Calculated properties

Task: estimate the PBEsol+D3 result for orthorhombic BPS$_{4}$ [No. 23] (+3.6% isotropic strain within the (001) plane) (remark: without LO-TO splitting).
Answer: highest-frequency Γ mode without LO–TO splitting 717 cm-1

Q: What does PBE give for trigonal Cd$_{6}$Te$_{5}$Se [No. 157] (+2.4% isotropic strain within the (0001) plane)?
A: The reciprocal of the direction-averaged inverse hole effective mass is 0.139 m_e, the energy difference ΔE with respect to the unstrained lattice is 7.380 meV/atom and the average in-plane stress (tensile positive) is 1.495 GPa.

Task: estimate the vdW-DF-cx result for rhombohedral Mg$_{2}$Hg$_{3}$SeTe$_{4}$ [No. 160].
Answer: cell volume per atom 32.7 Å³/atom

Task: estimate the PBEsol result for monoclinic SiGe$_{3}$ [No. 12].
Answer: cell volume per atom 22.2 Å³/atom

As measured, CdS (greenockite, P63mc) has a band gap of 2.4 eV.
Task: estimate the PBEsol result for CdS [P63/mmc].
Answer: computed lowest direct band-gap energy E$_{dir}$ 0.622 eV

Q: What does PET-OMat-S (machine-learned potential) give for tetragonal Cu$_{4}$CoPtNi$_{2}$ [No. 99]?
A: The enthalpy of formation is 0.07 eV atom⁻¹.

Task: estimate the PBEsol result for orthorhombic SrPbTi$_{2}$O$_{6}$ [No. 25] (+1.6% isotropic strain within the (100) plane).
Answer: cell volume per atom 12.4 Å³/atom

Task: estimate the rev-vdW-DF2 result for hexagonal WHfS$_{2}$Te$_{2}$ [No. 187].
Answer: electronic density of states near the Fermi level (within about 0.2 eV) 0.484 states/eV per atom

Q: What does r²SCAN give for trigonal TaNbCN [No. 156]?
A: The electronic density of states near the Fermi level (within about 0.2 eV) is 0.508 states/eV per atom and the mean magnitude of the group velocity on the Fermi surface is 3.778 10⁵ m/s.

Q: What does PET-OMat-S (machine-learned potential) give for tetragonal MoCSi [No. 107] ((001) biaxial strain, ε$_{∥}$ = +1.6%, ε$_{⊥}$ = 0)?
A: The minimum optical phonon frequency ω$_{min}$ at the Γ point (imaginary modes negative) is 173.8 cm-1.

Task: estimate the PBEsol result for tetragonal InGa$_{3}$N$_{4}$ [No. 115] (+1.2% isotropic strain within the (001) plane) (remark: without LO-TO splitting).
Answer: highest-frequency Γ mode without LO–TO splitting 650 cm-1

Q: What does PBEsol give for monoclinic GeSi$_{3}$O$_{8}$ [No. 5] (uniaxial strain ε = +2.4% along [010])?
A: The a is 7.108 angstrom, the b lattice parameter is 7.281 angstrom, the cell parameter along the c axis is 7.024 angstrom, the crystallographic density D$_{x}$ is 2.603 g/cm^3, the average nearest-neighbor distance ⟨d$_{NN}$⟩ is 1.633 angstrom and the shortest bond length from O to its first coordination sphere is 1.619 angstrom.

Task: estimate the LDA result for Pd2Ir2GeSi [P-6m2].
Answer: electronic density of states near the Fermi level (within about 0.2 eV) 0.494 states/eV per atom

Q: What does r²SCAN+D3(BJ) give for Au2ScGaO4 [P-3m1]?
A: The cell volume per atom is 12.8 Å³/atom.

Q: What does PBE give for tetragonal KLaHf$_{2}$O$_{6}$ [No. 121] (uniaxial strain ε = +3% along [001])?
A: The energy difference ΔE with respect to the unstrained lattice is 9.373 meV/atom and the uniaxial stress σ (positive in tension) is 7.054 GPa.

Q: What does revTPSS give for γ-P$_{3}$N$_{5}$ ((001) biaxial strain, ε$_{∥}$ = +2.4%, ε$_{⊥}$ = 0)?
A: The computed lowest direct band-gap energy E$_{dir}$ is 2.863 eV.

Q: What does HSE06 give for Hf3SiSe8 [C2/m]?
A: The computed band gap is 0.00 eV.

Task: estimate the rVV10 result for trigonal Ge$_{2}$Ga$_{2}$Te$_{5}$ [No. 164] (at p = 2 GPa).
Answer: a 4.154 angstrom, cell parameter along the c axis 16.37 angstrom, crystallographic density D$_{x}$ 6.263 g/cm^3, average nearest-neighbor distance ⟨d$_{NN}$⟩ 2.863 angstrom, shortest bond length from Ge to its first coordination sphere 2.922 angstrom and first-shell Ge bond distance (max.) 2.996 angstrom

Q: What does PBE+D3(BJ) give for Cs3Cl2Br [P-6m2]?
A: The minimum optical phonon frequency ω$_{min}$ at the Γ point (imaginary modes negative) is 34.85 cm-1.

Task: estimate the PBEsol result for pyrochlore Y$_{2}$Mn$_{2}$O$_{7}$ (uniaxial strain ε = -2.25% along [001]).
Answer: largest on-site spin moment 2.469 Bohr magnetons, energy difference ΔE with respect to the unstrained lattice 4.933 meV/atom and uniaxial stress σ (positive in tension) -6.337 GPa

Q: What does PBE give for orthorhombic Ni$_{3}$AgCu$_{2}$In$_{2}$ [No. 25]?
A: The crystallographic density D$_{x}$ is 9.201 g/cm^3, the average nearest-neighbor distance ⟨d$_{NN}$⟩ is 2.617 angstrom, the a is 4.388 angstrom, the b lattice parameter is 5.625 angstrom, the cell parameter along the c axis is 4.684 angstrom and the mean bond length between the In site and its 12 nearest neighbours is 2.752 angstrom.

Q: What does MACE-MPA-0 (machine-learned potential) give for Sr2TiIrS6 [I4/m]?
A: The compression modulus is 80 GPa.

Task: estimate the PBEsol result for wurtzite AlP [No. 186] (uniaxial strain ε = +1% along [11-20]).
Answer: cell volume per atom 20.6 Å³/atom

Q: What does r²SCAN give for orthorhombic Pb$_{2}$ZnSe$_{2}$Te [No. 71]?
A: The enthalpy of formation is -0.48 eV atom⁻¹.

Task: estimate the r²SCAN result for monoclinic CuGaW$_{2}$O$_{8}$ [No. 3] (ε = -3.6% along [001], all other strain components zero) (remark: doubtful).
Answer: energy difference ΔE with respect to the unstrained lattice 14.69 meV/atom

Task: estimate the LDA result for trigonal WSiC$_{2}$ [No. 156].
Answer: enthalpy of formation 0.30 eV atom⁻¹

Task: estimate the PBE result for tetragonal Ag$_{2}$SnPbI$_{6}$ [No. 83].
Answer: cell volume per atom 43.8 Å³/atom

Task: estimate the MACE-MPA-0 (machine-learned potential) result for InAlN2 [Pna21] (+2% uniaxial strain along [010], other dimensions held).
Answer: energy difference ΔE with respect to the unstrained lattice 3.828 meV/atom and uniaxial stress σ (positive in tension) 4.601 GPa

Q: What does revPBE give for trigonal Cu$_{2}$ZrBi$_{2}$ [No. 164]?
A: The computed band gap is 0.00 eV.

Q: What does r²SCAN give for trigonal LiPdGaCl$_{6}$ [No. 163] (remark: doubtful: a missing or small moment may come from starting with too little spin, or none)?
A: The electronic density of states near the Fermi level (within about 0.4 eV) is 0.495 states/eV per atom.

Task: estimate the PBE result for Cu2TlInSe4 [I-4] (+2.4% uniaxial strain along [001]).
Answer: a 5.856 angstrom, cell parameter along the c axis 12.22 angstrom, crystallographic density D$_{x}$ 6.042 g/cm^3, average nearest-neighbor distance ⟨d$_{NN}$⟩ 2.514 angstrom, shortest bond length from Cu to its first coordination sphere 2.449 angstrom and first-shell Cu bond distance (max.) 2.454 angstrom

Q: What does HSE06@PBE give for orthorhombic BaSrZr$_{2}$O$_{6}$ [No. 38]?
A: The computed band gap is 5.15 eV.